Computed values

r2SCAN+rVV10 shifted to the HSE06 gap run on Fr2HgCl2F2 [#139] finished: refractive index for 589 nm light polarised normal to the c axis = 1.72, nc(589 nm) = 1.84
HSE06 run on RbCd2GaO4 [I-42m] finished: theoretical direct gap Eg^dir = 2.39 eV, theoretical E_gap with SO coupling = 2.32 eV
r2SCAN run on Ti2MoB2 [#127] finished: Drude plasma frequency = 5.06 eV, rms band velocity at the Fermi level = 4.92 ×10⁵ m/s, ρ0λ product = 9.77 ×10⁻¹⁶ Ω m², smallest intraband plasma frequency = 4.24 eV, ħω_p (max) = 6.40 eV, ρλ product along the best axis = 6.40 ×10⁻¹⁶ Ω m²
HSE06 run on CsSmTe2 [R-3m] (remark: 4f levels left out) finished: theoretical band-gap energy = 1.86 eV
r2SCAN+U+rVV10 run on CsV3Br12 [#161] finished: volume = 44.3 Å³ per atom
r2SCAN run on Ra3CdGe2O8 [#164] finished: energy above the ground-state hull = 7 meV/atom, energy of cohesion = 4.93 eV/atom, density ρ = 7.55 g/cm3, SOC-corrected formation energy = -2.359 eV/atom
r2SCAN run on IrAsSe [Pca21] finished: band gap pressure coefficient = -3.9 meV/GPa, theoretical band-gap deformation potential dE_g/d ln V = 0.65 eV, theoretical dE_g^dir/d ln V = -3.96 eV, bulk modulus of elasticity = 166 GPa
r2SCAN run on Co6GeSi [#123] finished: L* = 82, CIE 1976 a* coordinate = -10, colour coordinate b* = 14, chroma (C*ab) = 17
r2SCAN run on Ti3Zn2N [#213] finished: C11 = 282 GPa, C12 = 92.3 GPa, C44 = 115 GPa
HSE06 run on strontium molybdate(IV) [#123] finished: theoretical band-gap energy = 0.00 eV
HSE06 run on Sn(SCN)F [#62] finished: theoretical direct gap Eg^dir = 3.83 eV, theoretical E_gap with SO coupling = 3.53 eV, theoretical min. direct gap (incl. SOC) = 3.81 eV
r2SCAN run on LaAs3 [C2/m] finished: centroid of the occupied As 4p PDOS (EF = 0) = -3.51 eV